| formula | space group | case | functional | greatest kinetic energy of any other atom (after a recoil of 6.91 eV) [eV] | greatest kinetic energy of any other atom (after a recoil of 8.29 eV) [eV] | greatest kinetic energy of any other atom (after a recoil of 9.09 eV) [eV] | greatest kinetic energy of any other atom (after a recoil of 9.95 eV) [eV] | greatest kinetic energy of any other atom (after a recoil of 10.9 eV) [eV] | greatest kinetic energy of any other atom (after a recoil of 11.9 eV) [eV] |
|---|---|---|---|---|---|---|---|---|---|
| AlSb (aluminium antimonide) | F-43m, cubic | Sb recoil, PKA bonded to 4 Al, 144-atom supercell, T = 0 K, recoil about 3° off [-1-1-1] and 3° from the direction to a bonded neighbor, impact parameter 0.1 Å with the Al atom 2.7 Å ahead | r²SCAN molecular dynamics | 2.7 | 3.4 | 3.8 | 4.2 | 4.7 | 5.2 |